aqueous [AsO2(OH)2]⁻ (tetrahedral, singlet) was studied in B3LYP-D4/C-PCM with 12 explicit outer waters, where its average arsenic–oxo bond length equals 1.674 Å, its ⟨r(As–OOH)⟩ equals 1.753 Å, its mean count of donated hydrogen bonds to outer-sphere water equals 2 and its mean number of HOH···solute hydrogen bonds from the outer waters equals 7.